Calculations on magnesium-doped Hf0.5Zr0.5O2 in the polar Pca2_1 phase, Mg on 6.25% of cation sites with compensating V_O on 3.12% of O sites (film orientation (001), biaxial strain 0%, alloy model: one Hf15Zr15Mg2O62 SQS, domain state: single, tensor axes: 1 = long axis, 3 = P direction from the fluorite reference) with r²SCAN+rVV10 (remark: not checked against measurements) yield an elastic stiffness constant C11 of 349 GPa, an elastic stiffness constant C22 of 386 GPa, an elastic stiffness constant C33 of 394 GPa, an elastic stiffness constant C23 of 132 GPa, an elastic stiffness constant C13 of 107 GPa and an elastic stiffness constant C12 of 141 GPa.
With PBEsol ΔSCF on r²SCAN+rVV10 geometries, we obtain for an F atom (in C4F5; bonded to C; F-C 1.37 Å; one of 4 alike) of reacted hexafluorobutadiene (split into F (on Ir) and C4F5 (on Ir and O)) on Ir(111), with a quarter layer of O in fcc hollows (2×2) (coverage 0.98 per nm²) (remark: not checked against measurements; other products may be lower) a F 1s BE shift (adsorbate-free surface's work function added, ref. C-bound F in C4F6 gas, 1.35 Å from its non-H neighbor) of -2.72 eV.